crystal, space group, system, experiment, theory, remark, result
tetragonal Mn3O4 (trimanganese tetraoxide), #141, at the r2SCAN+U geometry, -, TASK, -, computed least direct gap 1.09 eV
hexagonal Gd5Si3, #193, -, "a = 8.51, c = 6.39 Å (Mn5Si3 type)", revPBE, -, lattice constant a 8.646 Å; lattice constant c 6.445 Å
monoclinic KZn4(BO3)3, #13, -, -, vdW-DF3-opt2, -, formation energy -2.1 eV/atom
SrGa2O4, P21/c, -, SrGa2O4 (phase not stated): optical gap 4.7 eV (optical absorption), DFT (PBE), -, computed band gap 3.1 eV
B2 thallium(I) chloride, -, r2SCAN+rVV10 optimized structure, smallest direct gap 3.42 eV, evGW0, -, computed least direct gap 3.80 eV
chalcopyrite CuGaS2, I-42d, -, -, r2SCAN+D4, the highest polar mode's, TO phonon at Γ 368 cm⁻¹
tetragonal Hf3Si2, #127, -, -, r2SCAN meta-GGA, -, formation energy -0.8 eV/atom
chalcopyrite zinc germanium phosphide, -, -, "refractive index 3.1 (chalcopyrite, mid-infrared), size of the birefringence 0.039 (single crystal, positive (ne > no))", r2SCAN0, "of the electrons alone, at long wavelengths", refractive index 3.00; birefringence 0.0297